DFT results

At the DD-PBE0 on HSE06 geometries level, F on O's site next to interstitial F in bixbyite In2O3 (Ia-3) (charge +1, spin 1/2, about C1 symmetry, nucleus: In with 6 O at 2.11 to 2.21 Å, 4.52 Å from the atom with the most spin) shows an e²Qq/h of ¹¹⁵In of -133 MHz and a spin-up minus spin-down electron count in the atom's Voronoi cell of 0.000 electrons.
At the DD-PBE0 on HSE06 geometries level, a tungsten-on-indium substitution paired with an indium vacancy in InGaZnO4 (P2/m) (Ga and Zn ordered in rows, charge +2, spin 1, on the In site with 6 O at a mean 2.19 Å and the In site with 6 O at a mean 2.19 Å, about C2 symmetry, nucleus: In with 6 O at 2.11 to 2.22 Å, 2.22 Å from the atom with the most spin, mean of 2 alike) shows an e²Qq/h of ¹¹⁵In of 155 MHz and a spin-up minus spin-down electron count in the atom's Voronoi cell of -0.005 electrons.